First-principles data

At the DFT (r2SCAN) level, LaPt3Ge (I4mm, no. 107) shows an E_form of -1.0 eV per atom.
According to DFT (r2SCAN), Cs2ReClF6 (C2/m) has an E_form of -2.6 eV per atom.
At the DFT (r2SCAN) level, ordered VMnFeGe0.5Si0.5 (P-4m2, no. 115) shows an E_form of -0.3 eV per atom.
At the DFT (r2SCAN) level, Sr2Zn (I4/mmm) shows an E_form of -0.1 eV per atom.
At the r2SCAN+U level, TlZn2PuCl8 (R-3, no. 148) shows an E_form of -1.7 eV per atom.
At the DFT (r2SCAN) level, Sc3Ru4Al (Pmmm, no. 47) shows an E_form of -0.6 eV per atom.
At the DFT (r2SCAN) level, YNiGa2Al4 (P4/mmm, no. 123) shows an E_form of -0.5 eV per atom.
At the r2SCAN+rVV10 level, YScTe2 (P-3m1, no. 164) shows an E_form of -1.5 eV per atom.
According to DFT (r2SCAN), LaZn3Ga4 (P4/mmm, no. 123) has an E_form of -0.4 eV per atom.
At the DFT (r2SCAN) level, CrMn2Ir5 (Pbam, no. 55) shows an E_form of -0.3 eV per atom.
According to r2SCAN+rVV10, SiBr3 (hexabromodisilane) (C2/m, no. 12) has an E_form of -0.8 eV per atom.
According to DFT (r2SCAN), CaPd4ZnSn2 (R-3m, no. 166) has an E_form of -0.6 eV per atom.
According to r2SCAN+rVV10, C12H18N2Zn (P-1, no. 2) has an E_form of -0.1 eV per atom.
According to DFT (r2SCAN), Mg6AuAl2 (P-62m) has an E_form of -0.2 eV per atom.
At the DFT (r2SCAN) level, LaMg2Ga6 (P6/mmm) shows an E_form of -0.3 eV per atom.
According to r2SCAN+U+rVV10, Cs2NaNiCl6 (P-3m1, no. 164) has an E_form of -1.6 eV per atom.